compound & case & functional & remark & reaction energy of the ligand's uptake [eV] \\
\hline
fluorinated (-111)-oriented slab of monoclinic ZrO2 with 18.0 × 10¹⁴ fluorine atoms per cm² & reaction ZrCl3* + F* + HCl(g) → ZrCl4* + HF(g) at a top Zr atom (originally bonded to 6 F; already out on the surface, 6.4 Å from its lattice site), with surface reconstruction, 1.33 nm² surface cell & ωB97M-V//r²SCAN+rVV10 & not checked against measurements; a state may be metastable; the surface has many rebuilt forms, and lower ones may exist; the surface is metastable, as it has a lower form & 0.48 \\
six-coordinate site of α-AlF3(01-12) & reaction Al(OH)* + F* + H2O(g) → Al(OH)2* + HF(g) at a top Al atom (originally bonded to 6 F), 1.92 nm^2 surface supercell & ωB97M-V//r²SCAN+rVV10 & not checked against measurements & 0.11 \\
β-ZrF4(-111) & reaction Zr(HCOO)3* + F* + HCOOH(g) → Zr(HCOO)4* + HF(g) at a top Zr atom (originally bonded to 6 F), 1.80 nm² cell & HSE06-D3(BJ)//r²SCAN+rVV10 & not checked against measurements; a state may be metastable & 0.16 \\
GaF3(01-12) at its fivefold site & reaction GaH* + F* + SiH4(g) → GaH2* + SiH3F(g) at a top Ga atom (originally bonded to 5 F), 2.01 nm² cell & ωB97M-V//r²SCAN+rVV10 & not checked against measurements; a state may be metastable & 0.19 \\